breaking of the Si-N bond of the SiN_x model cluster Si(OH)2F-NHSiH3 by the HF/H3O⁺ pair in water, 3 additional explicit water molecules, 1 M preassociated etchant, associative pathway | LC-ωPBE-D3(BJ)/SMD//B3LYP-D4 (remark: this method missed its lab check) | Gibbs free energy of the reactant complex relative to the separated reactants at 25 °C: 32.3 kJ mol⁻¹ | free energy of TS1 (Si–F formation with H transfer) relative to the isolated reactants at 25 °C: 41.4 kJ mol⁻¹ | Gibbs free energy change for forming the intermediate adduct from the separated reactants at 25 °C: -25.5 kJ mol⁻¹ | free energy of the second transition state (Si–N bond breaking) relative to the isolated reactants at 25 °C: 3.2 kJ mol⁻¹ | ΔG_PC relative to isolated reactants (T = 25 °C): -58.1 kJ mol⁻¹
the aqueous cleavage of the Ti-N bond of Ti(OH)3-NHTi(OH)3 (a cluster model of the oxidised surface of a nitride of Ti) by H3PO4, 3 further explicit waters, etchant at 1 mol/L, a path on which the metal first binds the new group | ωB97M-V/SMD//B3LYP-D4 (remark: this method missed its lab check; includes the metal's uptake of water; the metal may hold too few waters; forms with a further bridge, which can be much lower, were left out) | Gibbs free energy of the reactant complex relative to the separated reactants at 25 °C: -15.9 kJ mol⁻¹ | first transition-state free energy referenced to the reactants at infinite separation (titanium–oxygen bond formation, 25 °C): -4.9 kJ mol⁻¹ | ΔG(INT) relative to isolated reactants (bond unbroken, new metal-bound group other than H₂O, T = 25 °C): -64.5 kJ mol⁻¹ | free energy of the second transition state (Ti–N bond breaking) relative to the isolated reactants at 25 °C: -22.7 kJ mol⁻¹ | ΔG_PC relative to isolated reactants (T = 25 °C): -76.5 kJ mol⁻¹
wet chemical oxidation of the Ge-Si bond in SiGe (cluster model GeH2(SiH3)-SiH3) by HO2⁻ in water, 1 further explicit water, etchant at 1 mol/L, multistep oxidation | ωB97M-V/SMD//B3LYP-D4 (remark: this method missed its lab check; with so few waters the separated reactants lie too high, so the etchant seems too reactive) | Gibbs free energy of the reactant complex relative to the separated reactants at 25 °C: 26.5 kJ mol⁻¹ | first transition-state free energy referenced to the reactants at infinite separation (silicon–oxygen bond formation, 25 °C): 29.8 kJ mol⁻¹ | free energy ΔG_int at 25 °C of the reaction intermediate prior to bond scission relative to the free reactants: -0.3 kJ mol⁻¹ | Gibbs energy of the second transition state relative to the separated reactants (Ge-O forms, Ge-Si breaks and O-O breaks, 25 °C): 34.0 kJ/mol | ΔG_PC relative to isolated reactants (T = 25 °C): -417.2 kJ mol⁻¹
aqueous cleavage of the In-O bond of In(OH)2(H2O)-OSn(OH)3 (a cluster model of an oxide of In, Ga, Zn or Sn, such as IGZO or ITO) by acid hydrolysis with H3O⁺, microsolvated by 3 additional H2O, c(etchant) = 1 mol/L, bond hydrolysis | r2SCAN-D4/SMD//B3LYP-D4 (remark: this method missed its lab check; includes the metal's uptake of water; the metal may hold too few waters; forms with a further bridge, which can be much lower, were left out) | Gibbs free energy of the reactant complex relative to the separated reactants at 25 °C: -121.1 kJ mol⁻¹ | relative Gibbs free energy of the In–O cleavage TS at 25 °C (separated reactants = 0): -75.1 kJ mol⁻¹ | ΔG_PC relative to isolated reactants (T = 25 °C): -84.1 kJ mol⁻¹